Simulation summary

[DFT (PBEsol)] Fe6Co5NiPt2 in Amm2, No. 38: average distance from Ni to its 8 nearest neighbors = 2.425 Å
[DFT (PBEsol)] Pt2Co4Ni3IrAl10 in Cm, No. 8: average distance from Ni to its 8 nearest neighbors = 2.490 Å, average distance from Ir to its 8 nearest neighbors = 2.569 Å